Calculated properties

| compound | symmetry | system | theory | remark | result |
|---|---|---|---|---|---|
| gaseous NH2Br | - | name: bromoamine | G0W0@ωB97X-D3(BJ)//ωB97X-D3(BJ) | not checked against measurements | binding energy of occupied level 6 counted down from the HOMO, degenerate levels counted once 23.8 eV; binding energy of occupied level 7 counted down from the HOMO, degenerate levels counted once 28.6 eV |
| aqueous-phase Si-H cleavage reaction between HF and the SiH(SiH3)2-H cluster representing silicon | - | etchant at 1 mol/L, no additional explicit waters, direct adduct-free path | DLPNO-CCSD(T)/CBS//B3LYP-D4 plus ωB97M-V/SMD solvation | this method missed its lab check; the change with temperature is unreliable | per-bond log10 TST rate (rate in s⁻¹) for 1 M etchant at T = 80 °C -15.1 |
| gas-phase reaction V(SiH3)Cl3 → VCl3 + SiH3 | - | - | a collision-limit estimate on r²SCAN-D4//PBE0-D3(BJ) | not checked against measurements | log10 of an upper bound on the high-pressure rate constant in s⁻¹ at 200 °C 1.9; log10 of an upper bound on the high-pressure rate constant in s⁻¹ at 300 °C 4.7; log10 of an upper bound on the high-pressure rate constant in s⁻¹ at 400 °C 6.7 |
| cubic SiC (3C, F-43m) with 6.25% of the silicon atoms replaced by magnesium (3.0×10²¹ cm⁻³) | - | neutral dopants in a periodic supercell, undoped r2SCAN lattice parameters, without SOC | r2SCAN meta-GGA | not checked against measurements; its carriers are neither clearly free nor bound | spin magnetic moment per dopant atom 2 Bohr magnetons; Mg local moment 0.06 Bohr magnetons; moment carried by the atoms neighbouring magnesium 0.74 Bohr magnetons |
| zinc-blende InP | F-43m | In on P's site, charge +3, spin 1/2, about Cs symmetry, nucleus: In with 3 In at 2.87 to 3.06 Å and 2 P at 3.00 to 3.30 Å, part of the defect and with the most spin | HSE06 hybrid DFT | this charge is never the stable one; the isotropic part lacks core polarization | ¹¹⁵In HFC tensor principal value closest to zero -162 MHz; intermediate-magnitude principal value of the ¹¹⁵In hyperfine tensor -582 MHz; largest-magnitude principal value of the ¹¹⁵In hyperfine tensor -612 MHz |
| reaction Ru(C6H6)(chd)* → Ru(chd)* + C6H6* on Ru(10-15) precovered with 5.9 CO per nm² | - | 1.69 nm² cell, chd: 1,3-cyclohexadiene | rev-vdW-DF2 | this method missed its lab check on clean surfaces' barriers; an adsorbate's ring lies on the surface, and has nearly left its metal; the barrier may be too high, as the path starts above the reactants' lowest state | ETS − EIS, with the adsorbed reactant as initial state 0.55 eV |
| hexagonal La2O3 | P-3m1 | Al on La's site next to a vacancy of La, charge -3, C1 but nearly Cs symmetry, local vibrational mode: the 2nd highest of 4 | r2SCAN meta-GGA | - | normalized kinetic energy distribution (KED) weight in the mode for a neighboring O atom 1.79 Å away from the defect's Al 0.40; normalized kinetic energy distribution (KED) weight in the mode for a neighboring O atom 1.78 Å away from the defect's Al 0.35; fractional contribution of the defect's aluminum atom to the kinetic energy of the mode 0.10; normalized kinetic energy distribution (KED) weight in the mode for a neighboring O atom 1.81 Å away from the defect's Al 0.07; normalized kinetic energy distribution (KED) weight in the mode for a neighboring O atom 1.82 Å away from the defect's Al 0.05 |
| a shorted capacitor of polar (Pca21) Hf0.5Zr0.5O2 (001) between CoAl(110) electrodes | - | 8 cation planes thick, ordered alloy, CsCl-type CoAl strained to fit the film, abrupt single-domain model, polarization counted from cubic fluorite, polarized from bottom to top, with one O vacancy in the outermost layer at the top interface, one per 79 Å², neutral cell, planes counted from the interface that the polarization points away from | r²SCAN+rVV10 | not checked against measurements; the electrode is strained by up to 6.9%; the defect may be spread over several sites | DOS at the Fermi level in cation layer 7 0.0058 per eV per cation; DOS at the Fermi level in cation layer 8 0.087 per eV per cation |
| single iridium solute atom on a substitutional site 4.6 Å below the (100) surface of molybdenum | - | - | BEEF-vdW on rescaled rev-vdW-DF2 geometries | the same calculation in rev-vdW-DF2 missed its lab check on pure metals | E_sub (Ir replacing Mo, solid Ir and Mo as references) 0.08 eV |
| 4H-SiC | - | Ti_Si–H_i, most stable configuration of each charge state | DD-r²SCAN | not checked against measurements | relaxation volume in charge state +1 with the Fermi level at the valence band maximum 9.4 Å^3; ΔV_rel (q = +1, EF = EC) 9.9 Å^3; sensitivity of the defect formation energy to biaxial tensile strain in the (001) plane, charge state +1, electron chemical potential at the VBM -342 meV/%; strain derivative of the defect formation energy for uniaxial stress along [100] (tensile strain positive), charge state +1, EF at the VBM, minimum over defect orientations -139 meV/%; maximum strain derivative of the defect formation energy over orientations, uniaxial tension along [100], charge state +1, Fermi level at the VBM -135 meV/% |
| reaction Al(CH3)* → Al* + CH3* on Al-terminated Al3Ti(110) precovered with 5.7 Al(CH3) per nm² | - | in-plane cell area 1.4 nm² | harmonic transition-state theory on r²SCAN+rVV10//rev-vdW-DF2 | the same calculation in rev-vdW-DF2 missed its lab check on clean surfaces' barriers; the layer rearranges into a lower form than its reference; the layer has a lower arrangement that the search missed; the barrier may be too high, as the path starts above the reactants' lowest state; the saddle has no imaginary mode on a rigid slab; the search may have missed a lower arrangement of the layer | lg(k_rev/s⁻¹) at 300 °C, site-normalised, unit coverages 5.5 |
| interstitial O in amorphous In-Zn oxide (In:Zn = 1:3) | - | mean over 4 sites with 4 Zn around the defect's anion, Fermi level at the conduction band minimum, against ½O2 | HSE06 hybrid DFT | a learned potential made the glass; not checked against measurements, and a related check on crystals missed | defect formation energy, q = -2 -0.44 eV |
| clean TiN(100) slab | - | surface Ti atom (bonded to 5 N, and to N of the adsorbate; 0.1 Å below the adsorbate-free surface's top heavy atom; one of 2 alike) beside the adsorbed product of the step SiH2(NEt2)2 → SiH2(NEt2)* + NEt2*, θ = 0.86 nm⁻² | RPBE ΔSCF on r²SCAN+rVV10 geometries | its lab check passed, but had no case like this; the program warned about the relaxation's electronic state; the product may have lower forms | Ti 2p3/2 binding energy shift relative to the substrate peak 0.02 eV |
| gaseous SeO2Br2 | - | name: dibromodioxoselenium | G0W0@ωB97X-D3(BJ)//ωB97X-D3(BJ) | not checked against measurements | binding energy of occupied level 11 counted down from the HOMO, degenerate levels counted once 21.1 eV; binding energy of occupied level 12 counted down from the HOMO, degenerate levels counted once 25.6 eV; binding energy of occupied level 13 counted down from the HOMO, degenerate levels counted once 26.3 eV; binding energy of occupied level 14 counted down from the HOMO, degenerate levels counted once 30.6 eV; binding energy of occupied level 15 counted down from the HOMO, degenerate levels counted once 33.2 eV |
| amorphous In-Ga-Zn oxide (In:Ga:Zn = 4:1:1) | - | Ga atom (neighbours O at 1.86, 1.88 and 1.94 Å; H at 1.55 Å; nearest metal In at 3.01 Å; 1.55 Å from the defect) at an O vacancy holding one H (charge -1; as H on metal; the missing O was bonded to 1 In and 2 Ga; nearest metals Ga at 1.6 Å, In at 1.7 Å, Ga at 2.1 Å, In at 3.5 Å and In at 3.6 Å) | r2SCAN meta-GGA | not checked against measurements; a learned potential made the glass; it may ionize in a larger cell; metals trap two of the electrons, and in HSE06 such forms are almost never as stable as charge +1; without the cell's charged background, about 0.2 eV higher per unit of positive charge; with the core hole its sign may differ | Ga 1s XPS binding energy shift (initial-state approximation) referenced to the mean of all Ga sites in the defect-free film 0.14 eV; initial-state gallium 1s core-electron binding energy minus that of the same atom without the defect 0.03 eV |
| alpha-quartz SiO2 | - | Ge_Si–Cu_i, charge +2, spin 1/2, about C1 symmetry, nucleus: Cu with 4 O at 1.88 to 2.24 Å, part of the defect and with the most spin | PBEsol on HSE06 geometries | transition-metal guests' couplings missed their lab check; much of the isotropic part may be the PAW potential's error; the orbital term is left out, and may be large | ⁶³Cu isotropic hyperfine constant 172 MHz |
| B1-phase AlN with Be occupying 25% and Ge occupying 25% of cation sites | - | stress-free, Al24Be12Ge12N48 SQS supercell, one configuration | HSE06 on r²SCAN+rVV10 geometries | not checked against measurements | VBM relative to wurtzite, aligned at the anions 0.00 eV; conduction band minimum relative to that of the wurtzite phase, anion-aligned -0.78 eV |
| sinoite (Si2N2O) | - | point defect Ni_Si, charge -1, spin 3/2, about C1 symmetry, nucleus: N with 2 Si at 1.68 Å and 1 Ni at 1.87 Å, 1.87 Å from the atom with the most spin | r²SCAN on HSE06 geometries | - | quadrupolar coupling constant CQ for nitrogen-14 -1.48 MHz; spin density integrated over the atom's Voronoi cell 0.211 electrons |
| MoSi2 | I4/mmm, tetragonal | vacancy-mediated Mn diffusion, Mo-site substitutional–vacancy pair, vacancy also on the Mo site | r2SCAN meta-GGA | not checked against measurements; may not be converged with the cell's size | binding energy of the solute–vacancy pair (positive values mean binding) 0.10 eV |
| a-InGaO (In:Ga = 1:1) | - | Ga atom (bonded to 4 O at 1.85 to 1.89 Å) (the higher in coupling of 2 such), no defects, quench #5 | r²SCAN with semicore states | such values missed their lab check; a learned potential made the glass | ⁷¹Ga NMR quadrupolar coupling parameter C_Q 24.5 MHz |
| Zn2SnO4 (P4122) with Ti at 1.5×10²¹ cm⁻³ on 6.25% of Zn sites | - | neutral dopant in a periodic supercell, site coordinated by 6 O, undoped r2SCAN lattice parameters, site symmetry 2, without SOC | HSE06 on r²SCAN geometries | not checked against measurements; unreliable, as the coarse k-mesh may polarize the carriers falsely | valence band edge spin splitting (minority minus majority) 0.001 eV; conduction band edge spin splitting (minority minus majority) -0.002 eV |
| amorphous GeSe | - | reaction Ge-Se + H2 → Ge-H + H-Se of one molecule with one Ge-Se bond, at one 2.4 Å bond picked for a low product, with the attacked Ge bonded to 4 Se, and the leaving Se to 2 Ge at an angle of 94° to the bond, in the product | r²SCAN+rVV10 | a learned potential made the glass | q_Bader(attacked Ge) 1.07 e; q_Bader(leaving Se) -0.25 e; Bader charge on the attacking H atom of the molecule -0.26 e; atoms-in-molecules (AIM) net charge of the transferred hydrogen 0.01 e |
| InGaZnO4 | P2/m | Sn on Ga's site next to a vacancy of Ga, with its cations ordered, net spin 1 μB at charge +1 and 2 μB at charge 0, in a metastable form at charge +1 | DD-r²SCAN + one-dimensional multiphonon theory with HSE06 coupling | may be a broken-symmetry spin state; one charge is never the lowest (negative U); the spin is unsure; from an extrapolated curve; other routes probably dominate; such values missed their lab check badly, and real capture can be far faster | direct multiphonon hole capture cross-section at room temperature, charge state 0 9.9e-17 cm² |
| amorphous InGaZnO_x (In/Ga/Zn molar ratio 1/2/1) | - | O atom (of a hydroxyl; neighbours Ga at 1.95 Å (which has 5 O), Zn at 1.97 Å (4 O); H at 0.990 Å; 0.99 Å from the defect) at interstitial H (charge +1; as a hydroxyl; nearest metals Zn at 2.2 Å, Zn at 2.6 Å, Ga at 2.7 Å, Ga at 2.8 Å and In at 2.9 Å) | HSE06 on r²SCAN geometries | such values missed their lab check; a learned potential made the glass | C_Q (e²qQ/h) of ¹⁷O -6.06 MHz; η (EFG) 0.63 |
| IrH(CO)4* → Ir(CO)4* + H* on Ir(111) precovered with 5.8 CO/nm² | - | in-plane cell area 1.03 nm² | harmonic transition-state theory on r²SCAN+rVV10//rev-vdW-DF2 | the same calculation in rev-vdW-DF2 missed its lab check on clean surfaces' barriers; the layer rearranges into a higher form than its reference, and a lower one may exist; only an estimate, as no saddle converged; may be too fast, as any rise to the separated fragments isn't counted | decadic logarithm of the reactive sticking coefficient at 300 °C in the absence of blocking by the layer 0.0 |
| zinc-blende GaAs | F-43m, cubic | As_Ga–Be_Ga, charge 0, spin 1/2, about Cs symmetry, nucleus: Ga with 4 As at 2.45 to 2.46 Å, 6.13 Å from the atom with the most spin | r²SCAN on HSE06 geometries | the isotropic part lacks core polarization; in a test radical the isotropic part was over 25% off the all-electron value | A_iso(⁶⁹Ga) 45.1 MHz; Ga-69 dipolar hyperfine constant A_dip (A∥ = A_iso + 2A_dip) 1.62 MHz |
| rutile (TiO2) | - | point defect Ru_Ti, net magnetization 2 μB (q = 0), 1 μB (q = -1) | r2SCAN meta-GGA | depends on the cell's size; such barriers missed their lab check, and real ones can be far lower | activation barrier for capture of an electron at charge 0, Marcus model 0.00 eV |
| HfSiO4 | I4_1/amd, tetragonal | Al_Si–Si_Hf, most stable configuration of each charge state | r2SCAN meta-GGA | the pair may not be bound; not checked against measurements | relaxation volume in charge state -3 with the Fermi level at the valence band maximum 17.0 Å^3; ΔV_rel (q = -3, EF = EC) 5.1 Å^3; sensitivity of the defect formation energy to biaxial tensile strain in the (001) plane, charge state -3, electron chemical potential at the VBM -239 meV/%; strain derivative of the defect formation energy for uniaxial stress along [100] (tensile strain positive), charge state -3, EF at the VBM, minimum over defect orientations -119 meV/%; maximum strain derivative of the defect formation energy over orientations, uniaxial tension along [100], charge state -3, Fermi level at the VBM -108 meV/% |
| sulfur-doped GaAlAs2 (P-4m2) containing 6.8×10²⁰ cm⁻³ of substitutional S_As (3.12% of that sublattice) | - | chemically ordered alloy, periodic neutral impurities, r2SCAN lattice of the undoped host, spin-orbit coupling neglected | TASK on r²SCAN geometries | the same calculation in HSE06 missed its lab check; the sampled k-points may miss some valleys | EF − EV 2.438 eV; m*e,opt 0.350 m_e; unscreened plasma energy ħω_p 1.64 eV |
| amorphous InGaZnO_x (In/Ga/Zn molar ratio 3/1/1) | - | O atom (bonded to 2 In and 1 Ga; 2.80 Å from the defect) at an O vacancy with one H 2.9 Å away (charge -1; as H on metal; the missing O was bonded to 2 In, 1 Ga and 1 Zn; the metals nearest to the vacant site are Ga at 1.4 Å, In at 2.0 Å, In at 2.2 Å, Zn at 2.4 Å and Ga at 3.2 Å) | r2SCAN meta-GGA | not checked against measurements; a learned potential made the glass; the structure isn't a minimum in HSE06; it may ionize in a larger cell; metals trap two of the electrons, and in HSE06 such forms are almost never as stable as charge +1; without the cell's charged background, about 0.2 eV higher per unit of positive charge; with the core hole its sign may differ | O 1s XPS binding energy shift (initial-state approximation) referenced to the mean of all O sites in the defect-free film 0.00 eV; initial-state oxygen 1s core-electron binding energy minus that of the same atom without the defect 0.07 eV |
| amorphous In-Zn oxide (In:Zn = 1:2) | - | O atom (bonded to 1 In and 3 Zn; 2.74 Å from the defect) at an O vacancy with one H 4.2 Å away (charge -1; as H on metal; the missing O was bonded to 2 In and 2 Zn; the metals nearest to the vacant site are In at 1.6 Å, Zn at 2.0 Å, Zn at 2.5 Å, In at 3.1 Å and Zn at 3.3 Å) | HSE06 on r²SCAN geometries | such values missed their lab check; a learned potential made the glass; it may ionize in a larger cell; metals trap two of the electrons, and in HSE06 such forms are almost never as stable as charge +1 | C_Q (e²qQ/h) of ¹⁷O -1.97 MHz |
| amorphous InGaZnO_x (In/Ga/Zn molar ratio 1/3/2) | - | O atom (of a hydroxyl; neighbours Ga at 1.91 Å (which has 5 O), Zn at 2.07 Å (5 O); H at 0.971 Å; 0.97 Å from the defect) at interstitial H (charge +1; as a hydroxyl; nearest metals Ga at 2.3 Å, Ga at 2.4 Å, Zn at 2.5 Å, Zn at 2.9 Å and Ga at 3.1 Å), spectral broadening 1 eV, measured ZnO peak used as the energy calibration standard | r²SCAN with half a core hole | such values missed their lab check; a learned potential made the glass; includes a lasting rearrangement of the glass | O K-edge absorption onset at a cross section of 0.25 Mb 534.39 eV; center of gravity of the O K-edge absorption from 528 to 548 eV 540.23 eV; O K-edge XAS peak position (1st of 3 peaks) 536.7 eV; O K-edge XAS peak position (peak 2 of 3) 539.7 eV; O K-edge absorption peak energy (3rd of 3 peaks) 542.1 eV |